Calculated properties

HSE06 gives alpha-NaAlO2 (space group R-3m) a calculated band gap of 6.86 eV. HSE06 gives InPSi8 (space group R3m) a calculated band gap of 1.07 eV. DD-r²SCANH with spin-orbit coupling predicts that BiVTeO6 (space group P-421m) has a calculated band gap of 3.93 eV. TASK predicts that Ga2SSi (space group I-42d) has a calculated band gap of 2.23 eV. HSE06 predicts that CuNb3S6Sn (space group P63) has a calculated band gap of 0.35 eV. G0W0 with spin-orbit coupling gives Cl20FGeNb9O9 (space group Cm) a calculated band gap of 2.41 eV. HSE06 gives InK3P2 (space group Ibam) a calculated band gap of 1.64 eV. HSE06 predicts that I5Nb3Te3Ti (space group R3m) has a calculated band gap of 1.11 eV. DD-r²SCANH predicts that VOF3 (vanadium oxytrifluoride) (space group P-421m) has a calculated band gap of 7.79 eV. HSE06 predicts that RbCdInSe3 (space group C2/c) has a calculated band gap of 2.32 eV. HSE06 gives AgHg2PO4 (space group Pbam) a calculated band gap of 2.35 eV. DD-RSH-CAM with spin-orbit coupling gives TaOBr3 (space group I4/mmm) a calculated band gap of 4.12 eV.